First-principles data

Crystal & Symmetry & System & Method & Remark & Result \\
\hline
Ba8AgAs5 & I-4 & - & PBEsol & - & G$_{Hill}$ 17.93 GPa; polycrystalline Young's modulus (Hill) 44.92 GPa; elastic stiffness coefficient c$_{11}$ 63.30 GPa; elastic stiffness coefficient c$_{12}$ 12.81 GPa \\
NiTaO$_{4}$ & I4$_{1}$md & - & r2SCAN+rVV10 & - & heat of formation -2.24 eV/atom \\
ordered MgS$_{0.5}$Se$_{0.5}$ & Pmmn & (010) surface plane, film thickness 21.3 Å & SCAN & - & calculated energy gap 2.52 eV \\
LiSrP & P-6m2 & (11-20) surface, 6.4 Å film & HSE06 & - & calculated E$_{g}$ (direct) 0.688 eV \\
MgAgCu$_{2}$ & I-4m2 & (100) surface plane, film thickness 7.7 Å & PBEsol & - & work function φ 4.12 eV \\
NbPdSi & Pnma & point defect Pb$_{Nb}$, 12.5% Pb-doped & r2SCAN & - & near-Fermi-level density of states (DOS, window half-width ≈ 0.4 eV) 0.563 states/eV per atom \\
Hf$_{6}$ZrTi$_{2}$ & P6/mmm & (10-10) surface plane, film thickness 8.4 Å & HSEsol & doubtful: it includes the strain energy of another functional's geometry & surface energy per unit area 2.25 J/m2 \\
TiRh$_{4}$Al$_{5}$ & P4/mmm & - & OFR2 & doubtful: it includes the strain energy of another functional's geometry & heat of formation -0.94 eV/atom \\